Calculated properties

| Compound | System | Method | Remark | net Pt deposition per ALD cycle at 300 °C [atoms/nm²] | net Pt deposition per ALD cycle at 400 °C [atoms/nm²] |
|---|---|---|---|---|---|
| thermal ALD of Pt on Pt(111) from Pt(MeCp)(CH3)3, then O2, then CH3OH | doses: 10 Pa for 2 s then 100 Pa for 10 s then 100 Pa for 10 s, with 5 s purges | a mean-field microkinetic model on optB88-vdW//rev-vdW-DF2 (worse than guessing on published processes) | this model missed its lab check; depends on steps whose barriers are unknown; the model has no sink for the precursor's carbon, so any that stays limits growth; self-limited growth | 4.9 | 3.3 |